{"compound": "HfSiO4", "space_group": "I41/amd", "system": "vacancy of Si, charge -1, spin 1/2, about C1 symmetry, nucleus: O with 1 O at 1.31 Å and 2 Hf at 2.17 to 2.30 Å, 1.31 Å from the atom with the most spin", "method": "r2SCAN on HSE06 geometries", "quadrupole coupling eQVzz/h of ¹⁷O [MHz]": -13.9, "net spin on the atom (in its Voronoi cell) [electrons]": 0.266}
{"compound": "θ-Al2O3", "system": "O vacancy, charge -1, spin 1/2, on the O site with 3 Al at a mean 1.79 Å, about Cs symmetry, nucleus: O with 4 Al at 1.88 to 1.98 Å, 4.4 Å from the atom with the most spin, mean of 2 alike", "method": "r2SCAN on HSE06 geometries", "quadrupole coupling eQVzz/h of ¹⁷O [MHz]": -0.43, "net spin on the atom (in its Voronoi cell) [electrons]": 0.032}
{"compound": "ordered Hf0.5Zr0.5O2", "space_group": "Pc", "system": "vacancy-C pair (V_O–C_O), polar orthorhombic phase, Hf and Zr in alternate (001) planes, charge +1, spin 1/2, on the O site with 2 Hf and 2 Zr at a mean 2.19 Å and the O site with 2 Hf and 2 Zr at a mean 2.19 Å, about C1 symmetry, nucleus: O with 2 Hf at 2.03 to 2.21 Å and 1 Zr at 2.11 Å, 2.53 Å from the atom with the most spin", "method": "r2SCAN on HSE06 geometries", "remark": "this charge is never the stable one", "quadrupole coupling eQVzz/h of ¹⁷O [MHz]": 1.76, "net spin on the atom (in its Voronoi cell) [electrons]": 0.077}
{"compound": "low quartz (SiO2)", "system": "H-Sn pair (H_i–Sn_Si), charge 0, spin 1/2, about C1 symmetry, nucleus: O with 1 Si at 1.59 Å and 1 Sn at 1.94 Å, 1.94 Å from the atom with the most spin", "method": "r2SCAN on HSE06 geometries", "quadrupole coupling eQVzz/h of ¹⁷O [MHz]": -4.95, "net spin on the atom (in its Voronoi cell) [electrons]": 0.113}